* SiO$_2$(101) surface (α-cristobalite) bearing 4.9 OH/nm² as single silanols, reaction O-AlMe2* + O → O-AlMe(CH2)* + OH (hydrogen abstraction by a radical; following O-H* + AlMe3 → O-AlMe2* + CH4; the grafted Al is bonded to one O and one OH of the surface), in-plane supercell area 1.63 nm²: RPBE//r2SCAN+rVV10 (remark: not checked against measurements; its electronic state is in doubt) ΔE$_{rxn}$ from the separated reactants to the adsorbed products, prior to desorption -0.55 eV, desorption energy of the gaseous product 0.26 eV
* amorphous 1:1:2 indium-gallium-zinc oxide, O atom (neighbours Ga at 1.87 Å (which has 4 O), Zn at 1.91 Å (4 O), Ga at 2.01 Å (5 O); 3.15 Å from the defect) at an O vacancy (charge +1; the missing O was bonded to 1 In and 2 Zn; nearest metals Zn at 1.7 Å, Zn at 2.2 Å, In at 2.2 Å, Zn at 2.8 Å and In at 3.2 Å): HSE06 on r2SCAN geometries (remark: a learned potential made the glass; it may ionize in a larger cell; this form is never the stable one in HSE06) l = 0 component of the spin population in the atom's PAW augmentation sphere 0.004 electrons, p-electron spin moment of the atom within its PAW sphere 0.020 electrons
* Σ43 (335)[1-10] symmetric tilt grain boundary in rock-salt TiC: DFT-PBEsol (remark: not checked against measurements) GB energy 1.938 J/m2
* pre-reactive complex in the gas-phase reaction of HfCl$_4$ with HOSiH$_2$OSiH$_2$OH to give Hf(OSiH$_2$OSiH$_2$OH)Cl$_3$ and HCl, singlet; path: direct proton transfer from the second OH; second reactant: a molecular model of a pair of neighbouring silanols; surface modeled: silica: ωB97X-D3(BJ) Hf–Cl separation for the bond that undergoes scission in the reaction 2.43 Å, bond order (Mayer) of the Hf–Cl bond broken on going from reactants to products 0.90, H–O separation for the bond that undergoes scission in the reaction 0.97 Å, bond order (Mayer) of the H–O bond broken on going from reactants to products 0.89, distance between the Hf and O atoms that become bonded in the reaction 2.32 Å, Mayer bond order (MBO) of the Hf–O bond created during the reaction 0.34
* conversion of CH$_3$C(O)OOH and GeHF(GeH$_3$)$_2$ to CH$_3$COOH and GeF(OH)(GeH$_3$)$_2$ in an aqueous medium, un-ionized molecules at 1 M in pure water, without explicit solvation: ωB97M-V/SMD//B3LYP-D4 (remark: checked against only a few measurements) G(products) − G(reactants) at 25 °C -379.3 kJ mol⁻¹, reaction energy (electronic, no ZPE or thermal corrections) -388.7 kJ mol⁻¹
* α-gallium nitride, ruthenium atom occupying a gallium lattice site (Ru$_{Ga}$): DD-RSH-CAM (remark: a charge may not be stable; a lower state may be missing; a further charge may be stable) highest stable charge q 3 e
* protolytic elimination of HCl from TiCl$_4$ + H$_2$O$_2$ to form Ti(OOH)Cl$_3$ in the gas phase: ωB97M-V//ωB97X-D3(BJ) (remark: this method missed its lab check on transition metals' reaction enthalpies) ΔH$_{rxn}$ at 298 K -11.7 kJ mol⁻¹, Gibbs free energy of reaction at 100 °C and 1 bar -10.4 kJ mol⁻¹, Gibbs free energy of reaction at 200 °C and 1 bar -10.2 kJ mol⁻¹, Gibbs free energy of reaction at 300 °C and 1 bar -10.2 kJ mol⁻¹, Gibbs free energy of reaction at 400 °C and 1 bar -10.3 kJ mol⁻¹
* amorphous 5:1:3 indium-gallium-zinc oxide, Zn atom (bonded to 5 O; 3.33 Å from the defect) at interstitial H (charge -1; as H on metal; nearest metals In at 1.9 Å, In at 1.9 Å, In at 2.5 Å, In at 2.8 Å and Zn at 3.3 Å): LAK on r2SCAN geometries (remark: such values missed their lab check; a learned potential made the glass; usually not the lowest form at this charge) ⁶⁷Zn quadrupolar coupling constant C_Q -23.6 MHz